We ran DFT (r2SCAN) on KCdAs3O6 (R3, #146) and found that its volume per atom is 18.4 Å^3/atom.
We ran DFT (r2SCAN) on Pa2O2N (P-3m1, #164) and found that its volume per atom is 14.2 Å^3/atom.